Computed values

Calculations on a Ge dangling bond (backed by three O) with added NH2 near the interface of GeO2 on Ge(001) (3.6 Å into the amorphous GeO2 from interface 2) with r2SCAN (remark: one site in one model; this method missed its lab check) yield a N–H interatomic distance, q = 0 of 1.020 Å, a harmonic N–H stretching wavenumber in charge state 0 of 3438 cm⁻¹, an anharmonic nitrogen-hydrogen stretching wavenumber, charge 0 of 3278 cm⁻¹, a harmonic N–²H stretching frequency, charge state 0 of 2512 cm⁻¹ and a ν_anh(N-D), charge 0 of 2427 cm⁻¹.
With r2SCAN, we obtain for a Ga-site vacancy with H added, near the interface of Al2SiO5 on GaN(0001) (Ga-face GaN(0001)/Al2SiO5, interface no. 1, 3.5 Å on the GaN side) (remark: one site in one model; the defect moves or rebonds away from this site; this method missed its lab check) a N–H interatomic distance, q = +3 of 1.047 Å, a harmonic N–H stretching wavenumber in charge state +3 of 2807 cm⁻¹, an anharmonic nitrogen-hydrogen stretching wavenumber, charge +3 of 2321 cm⁻¹, a harmonic N–²H stretching frequency, charge state +3 of 2051 cm⁻¹ and a ν_anh(N-D), charge +3 of 1807 cm⁻¹.
Calculations on a Ga vacancy with added 2 H near the interface of Si3N4 on the polar faces of Al0.25Ga0.75N (Al0.25Ga0.75N side of interface 1 with Si3N4 (Al0.25Ga0.75N(0001), metal polarity), distance 3.2 Å) with r2SCAN (remark: one site in one model; this method missed its lab check) yield a N–H interatomic distance, q = -1 of 1.025 Å, a harmonic N–H stretching wavenumber in charge state -1 of 3358 cm⁻¹, an anharmonic nitrogen-hydrogen stretching wavenumber, charge -1 of 3189 cm⁻¹, a harmonic N–²H stretching frequency, charge state -1 of 2454 cm⁻¹ and a ν_anh(N-D), charge -1 of 2363 cm⁻¹.
Calculations on an O vacancy with added NH near the interface of SiO2 on Si0.5Ge0.5(001) strained to Si (0.3 Å from interface 1 on the Si0.5Ge0.5 side) with r2SCAN (remark: one site in one model; this method missed its lab check) yield a N–H interatomic distance, q = 0 of 1.016 Å, a harmonic N–H stretching wavenumber in charge state 0 of 3501 cm⁻¹, an anharmonic nitrogen-hydrogen stretching wavenumber, charge 0 of 3358 cm⁻¹, a harmonic N–²H stretching frequency, charge state 0 of 2558 cm⁻¹ and a ν_anh(N-D), charge 0 of 2481 cm⁻¹.
Calculations on an O vacancy plus added NH near the interface between amorphous SiO2 and the amorphous InGaZnO4 beneath it (0.7 Å from interface 2 on the amorphous InGaZnO4 side) with r2SCAN (remark: one site in one model; this method missed its lab check) yield a N–H interatomic distance, q = +2 of 1.026 Å, a harmonic N–H stretching wavenumber in charge state +2 of 3327 cm⁻¹, an anharmonic nitrogen-hydrogen stretching wavenumber, charge +2 of 3154 cm⁻¹, a harmonic N–²H stretching frequency, charge state +2 of 2431 cm⁻¹ and a ν_anh(N-D), charge +2 of 2339 cm⁻¹.